First-principles data

1. gaseous CoH2(CO)3: ωB97X-D3(BJ) (remark: a species has a lower, rearranged form) dipole moment 0.01 D
2. moly disilicide [I4/mmm, #139], P in an interstitial position (P(i)): LAK + defect scattering theory (remark: not checked against measurements; only the initial slope, as a whole at.% may add far less; may not be converged with the cell's size) residual resistivity in the dilute limit (averaged over directions) 496 μΩ cm per at.%
3. gas-phase reaction Mo(EtCp)2H2 → Mo(EtCp)2 + H2: ωB97M-V//PBE0-D3(BJ) (remark: not checked against measurements) reaction enthalpy at 298 K 106.3 kJ/mol, Gibbs energy of reaction at 298 K and 1 bar 63 kJ/mol, Gibbs energy of reaction at 500 K and 1 bar 34 kJ/mol, Gibbs energy of reaction at 700 K and 1 bar 4 kJ/mol
4. interstitial hydrogen in amorphous indium gallium zinc oxide (In:Ga:Zn = 3:2:1): HSE06 (remark: a learned potential made the glass; not checked against measurements; some of its traps are shallow in r2SCAN, and may ionise in a larger cell) standard deviation over sites of the energy as a hydroxyl beside two trapped electrons less that as a hydride (charge -1) 0.45 eV
5. Mo(OH)Cl4* + H* → MoCl4* + H2O* step on the (111) surface of Mo: r²SCAN+rVV10//rev-vdW-DF2 (remark: this method puts whole depositions too far uphill) reaction energy (each species adsorbed separately) 1.43 eV
6. elemental ruthenium [P6_3/mmc, #194], large island of monatomic height on the (10-10) surface, unreconstructed surface, 2D Wulff shape from step edges parallel to [-12-10] and [0001], T = 0 K: RPBE on rescaled PBEsol geometries (remark: the same calculation in r2SCAN+rVV10 missed its lab check) ratio of the island's greatest width to its least 2.90, share of the island's perimeter (taken by the step along [-12-10]) 73 %, share of the island's perimeter (taken by the step along [0001]) 27 %
7. Al3Nb [I4/mmm], Al on Nb's site, D022 structure: PBEsol + dilute-defect thermodynamics (remark: not checked against measurements) effective formation energy at low temperature (stoichiometric crystal) 2.53 eV
8. clean (110) surface of RuAl, Cl atom (in BCl2; bonded to B, and to Ru of the surface; one of 2 alike) of reacted BCl3 (split into BCl2 (on Ru) and Cl (on Al and Ru)), adsorbed at a surface density of 1.00 × 10¹⁴ per cm²: r²SCAN+rVV10 (remark: other products may be lower) bond length Cl-B 1.87 Å, bond length Cl-Ru (to the surface) 2.53 Å, height above the adsorbate-free surface's top heavy atom 2.6 Å